First-principles data

| Formula | Symmetry | System | Functional | Result |
|---|---|---|---|---|
| CuHf2Ge | P2_1/m, monoclinic | - | r²SCAN | volume 17.6 Å³/atom |
| ZnSn7O8 | Amm2, orthorhombic | copper substitutional on tin (Cu_Sn) (site 2 of 5), 1/14 substitution | r2SCAN+rVV10 | substitution energy 1.87 eV |